Computed values

| Formula | Symmetry | System | Functional | Remark | Result |
|---|---|---|---|---|---|
| intermetallic YPdZn | P-62m | - | HSE06 | - | DOS near E_F (about ±0.4 eV) 0.524 states/eV per atom |
| Hf2Ti2VN5 (hafnium titanium vanadium nitride) | R-3m | neutral Vac_N center (next to 3 Ti and 3 V), calculated in a cell of 40 atoms | HSE06 | - | DOS near E_F (about ±0.4 eV) 0.333 states/eV per atom |
| CoIrPt4Al8 | C2/m | - | PBEsol | - | DOS near E_F (about ±0.4 eV) 0.202 states/eV per atom; formation energy referenced to the R-3m phases of CoPt2Al4 and IrPt2Al4 2.986 meV/atom |
| HfRu2FeC | P4/mmm | - | PBEsol | - | DOS near E_F (about ±0.4 eV) 0.510 states/eV per atom |
| NbTi5O12 (niobium titanium oxide) | C2/m | neutral H_i center, calculated in a cell of 36 atoms | r²SCAN | - | DOS near E_F (about ±0.4 eV) 0.496 states/eV per atom |
| RhAgTe4 (rhodium silver telluride) | P2/m | Sb_Ag center, on 1 of 4 sublattice sites | PBEsol | - | DOS near E_F (about ±0.4 eV) 0.435 states/eV per atom |
| CuFe2Ge2 | Pmma | neutral Cu vacancy, 30-atom cell | HSE06 | - | DOS near E_F (about ±0.4 eV) 0.288 states/eV per atom; degree of spin polarisation around E_F -18.90 %; total spin moment m_s of the cell 29.1 Bohr magnetons; maximum atom-resolved spin moment 2.771 Bohr magnetons |
| intermetallic Pd5Ag3 | Amm2 | - | PBEsol | - | DOS near E_F (about ±0.4 eV) 0.913 states/eV per atom |
| Y5PdCu4 | P4/mmm | neutral Pd vacancy, 40-atom cell | PBEsol | - | DOS near E_F (about ±0.4 eV) 0.761 states/eV per atom |
| Ru4Ir | P-6m2 | Pd substituting for Ru (site 1 of 5), 12.5% Pd | HSE06 | - | DOS near E_F (about ±0.4 eV) 0.663 states/eV per atom |
| intermetallic AuAg6In2 | C2/m | neutral V_In center, calculated in a cell of 36 atoms | HSE06 | - | DOS near E_F (about ±0.4 eV) 0.255 states/eV per atom |
| BaAgBi | P-6m2 | - | HSE06 | - | DOS near E_F (about ±0.4 eV) 0.064 states/eV per atom |
| intermetallic CaMg2Pt | Pnma | neutral Ca_Pt center, calculated in a cell of 32 atoms | HISS | - | DOS near E_F (about ±0.4 eV) 0.404 states/eV per atom |
| U2RuC2 (uranium ruthenium carbide) | I4/mmm | - | r²SCAN | - | DOS near E_F (about ±0.4 eV) 0.932 states/eV per atom; degree of spin polarisation around E_F 61.79 %; maximum atom-resolved spin moment 0.889 Bohr magnetons |
| HfZr2O | Pnna | neutral O vacancy, 32-atom cell | r²SCAN | - | DOS near E_F (about ±0.4 eV) 0.550 states/eV per atom |
| intermetallic Mg2ZrRh | F-43m | In_Mg center (next to 4 Mg and 4 Zr), on 1 of 16 sublattice sites | MS-PBEl | - | DOS near E_F (about ±0.4 eV) 0.771 states/eV per atom |
| intermetallic Sc2ZnAl3 | P63/mmc | - | PBEsol | - | DOS near E_F (about ±0.4 eV) 0.691 states/eV per atom |
| Nb11AsTe4 | Cm | - | r2SCAN+SOC | - | DOS near E_F (about ±0.4 eV) 0.555 states/eV per atom |
| SrNi4P2 (strontium nickel phosphide) | P42/mnm | - | vdW-DF3-opt2 | - | DOS near E_F (about ±0.4 eV) 0.741 states/eV per atom |
| TiMo3Te8 (titanium molybdenum telluride) | Cm | - | LDA | - | DOS near E_F (about ±0.4 eV) 0.471 states/eV per atom |
| cubic Laves phase TiCo2 | - | Cd_Ti center, on 1 of 8 sublattice sites | SCAN+rVV10 | - | DOS near E_F (about ±0.4 eV) 1.297 states/eV per atom |
| anti-ThCr2Si2-type Gd2BiO2 | - | - | LDA+U | - | DOS near E_F (about ±0.4 eV) 0.127 states/eV per atom; degree of spin polarisation around E_F -0.86 %; maximum atom-resolved spin moment 6.866 Bohr magnetons |
| intermetallic Ti2IrRh9 | P4/mmm | neutral Ti_Ir center, calculated in a cell of 48 atoms | r²SCAN | - | DOS near E_F (about ±0.4 eV) 0.803 states/eV per atom |
| Ti3Te (titanium telluride) | P1 | Se_Te center, on 1 of 8 sublattice sites | OFR2 | - | DOS near E_F (about ±0.4 eV) 0.870 states/eV per atom |
| TaNb2B4 (tantalum niobium boride) | Immm | - | PBEsol | - | DOS near E_F (about ±0.4 eV) 0.290 states/eV per atom |
| intermetallic CrCu7 | Fm-3m | vanadium dopant on a Cr site, on 1 of 4 sublattice sites | PBEsol | - | DOS near E_F (about ±0.4 eV) 0.452 states/eV per atom; degree of spin polarisation around E_F 12.23 %; total spin moment m_s of the cell 14.88 Bohr magnetons; maximum atom-resolved spin moment 3.264 Bohr magnetons |
| YIrAl4Si2 (yttrium iridium aluminum silicide) | P4/mmm | - | OFR2 | - | DOS near E_F (about ±0.4 eV) 0.302 states/eV per atom |
| Au2Ni3Sn2 | R-3m | neutral Ni-on-Au antisite, 28-atom cell | r²SCAN | - | DOS near E_F (about ±0.4 eV) 0.534 states/eV per atom |
| Ba2AlTe4 | P21/m | neutral Ba vacancy (8-fold site), 28-atom cell | LDA | doubtful: the cells may differ in a second way, such as a distortion that only some of them made, so their differences needn't come from the stated change | DOS near E_F (about ±0.4 eV) 0.613 states/eV per atom |
| WPt6Cu | P4/mmm | Ag substituting for Cu, 1 in 4 | HSE06 | - | DOS near E_F (about ±0.4 eV) 0.459 states/eV per atom |
| Ni2Ge | P63/mmc | Au substituting for Ni (14-fold site), 1 in 24 | vdW-DF-cx | - | DOS near E_F (about ±0.4 eV) 0.577 states/eV per atom |
| intermetallic Pt5In | P-62m | - | PBEsol+SOC | - | DOS near E_F (about ±0.4 eV) 0.944 states/eV per atom |